Calculated properties

[GLLB-SC] Hf4ZrSe10 [C2/m]: computed E_g (direct) = 1.204 eV
[HSE06] titanium disulphide (TiS2) [P63/mmc, no. 194], two-dimensional (2D) nanosheet, 2-layer slab: electron affinity = 5.8 eV